First-principles data

Calculations on rock-salt PbSe (Fm-3m) with r²SCAN+rVV10 yield a calculated density of 8.20 g/cm³, a formation energy ΔE_cp relative to the most competing phases of -356 meV per atom and an atomisation energy per atom of 3.57 eV per atom. Experiment gives PbSe (Fm-3m) a density of 8.15 g/cm³ (cubic) and a cohesive energy of 523 kJ/mol, or 2.71 eV per atom (heats of formation).

Calculations on MnSc2S4 (Fd-3m) with r²SCAN+rVV10 yield an average discharge voltage to a 0.05 V cutoff vs. Li metal of 0.62 V, a capacity for lithium uptake on discharge to 0.05 V of 785 mAh/g and a volume change on Li uptake down to 0.05 V of 66 %.

Calculations on Na2CaPbO4 (P2/c) with r²SCAN yield a first-stage gravimetric O2 release capacity of 4.5 %.

Calculations on Na2Co2O5 (Ccc2, no. 37) with r²SCAN+rVV10 yield a calculated density of 2.86 g/cm³, a formation energy ΔE_cp relative to the most competing phases of 187 meV per atom and an atomisation energy per atom of 4.22 eV per atom.

Calculations on Na2IrH7 (Imm2, no. 44) with r²SCAN yield a calculated minimum direct band gap of 4.75 eV.

Calculations on K2NiBr2Cl2 (I4/mmm, no. 139) with r²SCAN+rVV10 yield a magnetization M of 0.00 Bohr magnetons per atom.

Calculations on CaMoN2 (I-42d) with PBE yield a magnetization M of 0.00 Bohr magnetons per atom.

Calculations on Re3As7 (Im-3m, no. 229) with r²SCAN yield a magnetization M of 0.00 Bohr magnetons per atom.

Calculations on Mn2TaVO6 (R3, no. 146) with r²SCAN yield a calculated density of 6.60 g/cm³, a formation energy ΔE_cp relative to the most competing phases of 31 meV per atom and an atomisation energy per atom of 6.14 eV per atom.

With r²SCAN, we obtain for Li2PdPb (F-43m, no. 216) a calculated density of 8.02 g/cm³, a formation energy ΔE_cp relative to the most competing phases of -25 meV per atom, an atomisation energy per atom of 2.98 eV per atom and a density of states at the Fermi level of 0.33 per eV per atom.

With PBE, we obtain for LiLa2NbO6 (P21/c, no. 14) a calculated minimum direct band gap of 3.54 eV.

With r²SCAN, we obtain for MnCo2Pt (P4/mmm, no. 123) a maximum magnetic moment on an individual atom of 3.78 Bohr magnetons, a saturation magnetization of 1.80 T, a magnitude of the spin polarisation P at the Fermi energy of 45 % and an E(lowest non-FM order) − E(FM) of 59.7 meV per magnetic atom.

With r²SCAN+rVV10, we obtain for tungsten oxytrichloride (P-1, no. 2) a calculated minimum direct band gap of 0.90 eV.

With the RPA on formation and cohesion (on PBEsol's orbitals), we obtain for SrPdIn4 (Cmcm) a RPA cohesive energy of 2.91 eV per atom.

With r²SCAN+U, we obtain for CdMnO2 (P4/mmm) a maximum magnetic moment on an individual atom of 4.35 Bohr magnetons, a saturation magnetization of 0.00 T and an E(lowest non-FM order) − E(FM) of -28 meV per magnetic atom.

Calculations on HfMn3Rh4 (Im-3m, no. 229) with r²SCAN yield a maximum magnetic moment on an individual atom of 3.94 Bohr magnetons, a saturation magnetization of 1.34 T, a magnitude of the spin polarisation P at the Fermi energy of 58 % and an E(lowest non-FM order) − E(FM) of 27 meV per magnetic atom.